First-principles data

[r²SCAN ΔSCF] InGaZnO4 (amorphous, low density, 5.53 g/cm³), In atom (with a share of the trapped electrons; neighbours O at 2.16, 2.19 and 2.21 Å; nearest metal Zn at 2.99 Å; 2.16 Å from the defect) at an O vacancy holding one H (charge -1; as H on metal; the missing O was bonded to 1 In, 1 Ga and 2 Zn; nearest metals Ga at 1.9 Å, Zn at 2.0 Å, In at 2.2 Å, Zn at 2.7 Å and Ga at 3.5 Å) (remark: not checked against measurements; a learned potential made the glass; it may ionize in a larger cell; metals trap two of the electrons, and in HSE06 such forms are almost never as stable as charge +1; without the cell's charged background, about 0.2 eV higher per unit of positive charge): In 3d XPS binding energy shift vs. the mean over In atoms in the defect-free film = -1.03 eV
[LAK on r²SCAN geometries] amorphous multicomponent oxide with In, Ga and Zn cations in a mole ratio of 3:1:1, In atom (bonded to 6 O; 3.81 Å from the defect) at an O vacancy holding one H (charge -1; as H on metal; the missing O was bonded to 2 In and 2 Zn; nearest metals Ga at 1.6 Å, In at 1.6 Å, Zn at 2.1 Å, Ga at 3.2 Å and Zn at 3.4 Å) (remark: such values missed their lab check, which had only other elements; a learned potential made the glass; it may ionize in a larger cell; metals trap two of the electrons, and in HSE06 such forms are almost never as stable as charge +1): ¹¹⁵In quadrupolar coupling constant C_Q = 161 MHz
[RPBE//rev-vdW-DF2] decomposition of surface-bound CH3C(CH)NH2 to surface-bound CH3C(C)NH2 and hydrogen adatom on Rh(111): reaction barrier measured from the adsorbed reactant = 0.45 eV
[ωB97X-D3(BJ)] entrance-channel complex of the gas-phase AlCl3 + Al(CH3)3 → Al(CH3)Cl2 + Al(CH3)2Cl exchange reaction, singlet state: distance between the Al and Cl atoms that become bonded in the reaction = 5.07 angstrom, MBO of the Al–Cl bond that forms in the reaction = 0.00
[RPBE ΔSCF on r²SCAN+rVV10 geometries] p(2×1)-O/Mo(110) (0.5 ML, threefold hollow), C atom (bonded to 2 C and N) of intact adsorbed aniline, 0.89 nm⁻² coverage (remark: not checked against measurements): core-level C 1s binding-energy shift (relative to C bonded to N and 2 C in gaseous aniline, after adding the adsorbate-free surface's work function) = -0.76 eV
[LAK on r²SCAN geometries] amorphous ternary oxide containing indium and gallium in a mole ratio of 1 to 5, O atom (neighbours Ga at 1.86 Å (which has 3 O), In at 2.10 Å (6 O), In at 2.18 Å (5 O); 3.17 Å from the defect) at an O vacancy holding one H (charge 0; as H on metal; the missing O was bonded to 1 In and 2 Ga; nearest metals Ga at 1.8 Å, Ga at 2.0 Å, In at 2.1 Å, Ga at 3.6 Å and Ga at 3.6 Å) (remark: not checked against measurements; a learned potential made the glass; it may ionize in a larger cell; this form is never the stable one in HSE06): isotropic ¹⁷O hyperfine constant a_iso = -69.4 MHz, principal value of A(¹⁷O) with the smallest magnitude = -55.1 MHz, ¹⁷O hyperfine principal value (intermediate in magnitude) = -55.4 MHz, largest-magnitude ¹⁷O A-tensor principal component = -97.7 MHz
[PBE0-D3(BJ)//ωB97X-D3(BJ)] gas-phase dissociation Zn(NHtBu)2 → Zn(NHtBu) + NHtBu (remark: not checked against measurements): BDE at 0 K = 3.26 eV
[ωB97M-V//r²SCAN+rVV10 with a CCSD(T) cluster correction] amorphous SiO2 with 4.1 Si-CH3 per nm², etch step (*O)3Si(CH3) + HF(g) + H2O(g) → (*O)3SiF + CH4(g) + H2O(g) (HF replacing CH3, with H2O as the proton's relay), four-coordinate silicon site, initial bond distances 1.62, 1.64 and 1.67 Å to oxygen and 1.85 Å to carbon, 1.45 nm² cell (remark: not checked against measurements; may include the release of crowding strain; one patch of a glass that a learned potential made; one site of one small amorphous model): net reaction energy including product desorption, relative to the separated reactants = -1.68 eV, ΔE from separated reactants to adsorbed products, prior to desorption = -2.04 eV, combined desorption energy of the two gas-phase products = 0.36 eV